DFT results

Crystal & Space group & Method & Remark & ΔHf [eV/atom] \\
\hline
In2AlGaS6 & R3 & r2SCAN & doubtful: it includes the strain energy of another functional's geometry & -0.81 \\
Sc2AlN3 & P4/mmm & PBEsol & - & -1.71 \\